Computed values

At the PBE+D3(BJ) level, a neutral V_Se center (site 1 of 2) in Hf2SSe2Te [P3m1] (24-atom cell) (remark: doubtful) shows an average DOS within approximately ±0.4 eV of the Fermi level of 0.383 states/eV per atom.
According to DFT-r2SCAN, Sb substituting for Ge in PbGeCSi [P3m1] (25% Sb) has an average DOS within approximately ±0.4 eV of the Fermi level of 0.217 states/eV per atom.
According to DFT-r2SCAN, a neutral Sn vacancy (site 2 of 2) in EuSn3 [P4/mmm] (32-atom cell) has an average DOS within approximately ±0.4 eV of the Fermi level of 0.850 states/eV per atom, an electron spin polarization in an energy window around EF of 9.04 %, a M_tot per cell of 0.262 Bohr magnetons and a highest spin magnetic moment among all atomic sites of 6.811 Bohr magnetons.
According to PW91+U, O4TiW [Pnc2] has an average DOS within approximately ±0.4 eV of the Fermi level of 0.632 states/eV per atom.